First-principles data

* double perovskite Ba2MgUO6, substitutional F impurity at the O site (F_O), 1/18 substitution: HSE06 hybrid DFT (remark: doubtful: it includes the strain energy of another functional's geometry) energy of substitution -1.08 eV
* rhombohedral GdZnPO (R-3m): EV93 net spin moment 1.75 μB per atom
* ScTiGe4, (010) film, about 9 Å thick (on the ordered crystal's own axes), with La for the outermost Sc: r2SCAN meta-GGA net spin moment 0.07 μB per atom
* CaZnIn (Pnma), neutral Ca vacancy, 24-atom cell, from the pure elements: GGA-PBEsol defect formation enthalpy ΔHf 2.38 eV
* (010) monoclinic ordered Hg0.5Zn0.5S surface (Cm), 7.9 Å thick film: r2SCAN meta-GGA calculated direct gap Eg,dir 1.711 eV
* trigonal TiPtS4 (P-3m1), substitutional Cl impurity at the S site (Cl_S) (next to 3 Ti), 1/16 substitution: r2SCAN meta-GGA (remark: doubtful: it includes the strain energy of another functional's geometry) energy of substitution -0.61 eV
* monoclinic FePd2Ni7 (P2/m), substitutional Co impurity at the Pd site (Co_Pd), 1/6 substitution: r2SCAN meta-GGA mean density of states in a window of roughly ±0.4 eV centred on EF 0.974 states/eV per atom, degree of spin polarisation around EF -70.65 %, M_tot per cell 28.39 μ_B, maximum site-projected spin moment 3.138 μ_B
* rhombohedral ZnS2C2O6F6 (R-3), isolated sheet, 2 layers thick: rVV10 valence band maximum below the vacuum level 7.79 eV
* monoclinic ordered TiSi0.75Ge0.25 (P2/m), neutral Ti antisite on the Si site (Ti_Si) (site 3 of 3), 32-atom supercell: GGA-PBEsol mean density of states in a window of roughly ±0.4 eV centred on EF 0.664 states/eV per atom
* (001) orthorhombic Hf5NbRu6 surface (Immm), 20.3 Å thick film: DFT-LDA (remark: doubtful: it includes the strain energy of another functional's geometry) E_surf 2.62 J/m2
* orthorhombic Au2Ag (Pnma), neutral vacancy on the Au sublattice (V_Au) (site 2 of 2), 24-atom supercell: r2SCAN meta-GGA mean density of states in a window of roughly ±0.4 eV centred on EF 0.253 states/eV per atom
* ScAl2N3 (P-6m2), neutral N vacancy (next to 3 Al and 2 Sc), 48-atom cell: GGA-PBEsol (remark: doubtful) M_tot per cell 0.122 μ_B, maximum site-projected spin moment 0.007 μ_B
* hexagonal La3Au2Ag3 (P-62m): PET-MAD-S 1.6 (machine-learned potential) (remark: without LO-TO splitting) ω_max(Γ) 128 cm^-1
* Co3PtCu3 (R3m): r2SCAN meta-GGA mean atomic volume 12.1 Å3/atom
* (110) tetragonal Sc3HfCu2 surface (P4/mmm), 4.5 Å thick film: HSEsol+SOC mean density of states in a window of roughly ±0.2 eV centred on EF 0.786 states/eV per atom
* tetragonal Pt8Ag (I4/mmm): GGA-PBEsol lowest ω_opt(Γ) (< 0 if imaginary) 19.34 cm^-1
* HgSb2, thin (110)-oriented layer, ca. 10 Å thick: r2SCAN meta-GGA (remark: doubtful) mean density of states in a window of roughly ±0.2 eV centred on EF 0.365 states/eV per atom
* 2H-WTe2 (P63/mmc), sheet, 1 layer: rev-vdW-DF2 EA 3.79 eV
* (11-20) hexagonal Pt2AuCu surface (P6_3/mmc), 5.5 Å thick film: r2SCAN meta-GGA mean density of states in a window of roughly ±0.2 eV centred on EF 0.907 states/eV per atom
* monoclinic ordered MoSe0.5Te1.5 (C2/m), isolated sheet, 2 layers thick: r²SCAN+rVV10 average nearest-neighbor distance 2.629 angstrom, z_max − z_min of the atomic positions 10.85 angstrom, average layer-to-layer distance 7.138 angstrom
* (010) triclinic Ca3SiO4Br2 surface (P-1), 14.6 Å thick film: HSE06 hybrid DFT (remark: doubtful: it includes the strain energy of another functional's geometry) E_surf 0.45 J/m2
* Ti2GeN (R-3m), (11-20) surface, 9.0 Å film: r²SCAN+SOC E_surf 1.84 J/m2
* monoclinic W3Mo2S6Se4 (Cm), isolated sheet, 2 layers thick: TASK EA 3.80 eV
* Mg2Cd8S6TeSe3 (Pm): PET-OMAD-S (machine-learned potential) B0 53 GPa
* FeSb2O6, thin (100)-oriented layer, ≈9 Å thick, O → Se substitution at the outermost O sites: r2SCAN meta-GGA net spin moment 0.44 μB per atom
* MnRhPtAl (F-43m), (110) surface, 6.4 Å film: WC work function Φ 4.81 eV
* orthorhombic MgVO3 (Cmcm), substitutional Ca impurity at the Mg site (Ca_Mg), 1/6 substitution: GGA-PBEsol M_tot per cell 6 μ_B, maximum site-projected spin moment 0.770 μ_B
* (110) monoclinic Pb4SnSe5 surface (C2/m), 8.1 Å thick film: DFT-LDA valence band maximum below the vacuum level 4.92 eV
* tetragonal Sr2Pd4P3Sb (P-4m2), neutral H in an interstitial position (H_i), relative to the pure elements, supercell of 30 atoms: PET-MAD-S 1.6 (machine-learned potential) defect formation enthalpy ΔHf 0.33 eV
* Cd4ZnS5 (Imm2), (010) surface, 10.2 Å film: HSE06 hybrid DFT calculated VBM–CBM gap 2.69 eV
* monoclinic Mg4CuIn (C2/c): GGA-PBEsol mean density of states in a window of roughly ±0.4 eV centred on EF 0.380 states/eV per atom
* rhombohedral Na2MgC2O6 (R-3), substitutional B impurity at the C site (B_C), 1/8 substitution: GGA-PBEsol energy of substitution -0.59 eV